First-principles data

| compound | space group | theory | remark | formation energy [eV/atom] |
|---|---|---|---|---|
| MgSc2GeO6 | R3 | MACE-MPA-0 (machine-learned potential) | - | -3.0 |
| RbAuC₂ | P4/mmm, #123 | HSE06 | - | 0.2 |
| ordered SnReS₁.₅Te₂.₅ | P3m1, #156 | r2SCAN+rVV10 | - | 0.0 |
| ordered Hf₀.₇₅Zr₀.₂₅O₂ | P-4m2, #115 | r²SCAN | - | -3.9 |
| TiZnAl | P6₃/mmc, #194 | PET-OMat-S (machine-learned potential) | - | -0.3 |
| ZnZr4In5 | P4/mmm | HSE06 | doubtful: it includes the strain energy of another functional's geometry | -0.3 |
| V₈CrMn | C2/m, #12 | HSE06 | - | 0.2 |
| ordered SrHf₀.₅Zr₀.₅Sb₂ | P2/m, #10 | PBEsol | - | -0.8 |